DFT results

When Cu2ClI (P3m1) is calculated with GFN1-xTB (tight binding), the conduction-band effective mass is 0.29 m0.